Simulation summary

According to PBE, Ge2Sb2Se2TeS2 (Cm, no. 8) has a density of 4.898 g/cm³, a mean distance to the nearest neighbour of 2.586 Å, a lattice constant a of 12.96 Å, a lattice constant b of 5.704 Å, a lattice constant c of 9.323 Å and a β of the conventional cell of 133.4 °. At the r2SCAN level, Li2In5Ag (I4/mmm) shows a density of 6.759 g/cm³, a mean distance to the nearest neighbour of 3.113 Å, a lattice constant a of 6.226 Å, a lattice constant c of 8.822 Å, a mean distance from Ag to its 12 nearest neighbours of 3.115 Å and a mean distance from In to its 12 nearest neighbours of 3.115 Å. At the PBE level, ordered Sn1.5Ge2Si0.5C (Cm, no. 8) shows a density of 5.464 g/cm³, a mean distance to the nearest neighbour of 2.253 Å, a lattice constant a of 13.03 Å, a lattice constant b of 3.878 Å, a lattice constant c of 9.632 Å and a β of the conventional cell of 119.3 °. At the PBEsol level, SiAs2O7 (P21/c, no. 14) shows a density of 4.493 g/cm³, a mean distance to the nearest neighbour of 1.704 Å, a lattice constant a of 4.551 Å, a lattice constant b of 7.447 Å, a lattice constant c of 6.549 Å and a β of the conventional cell of 105.1 °.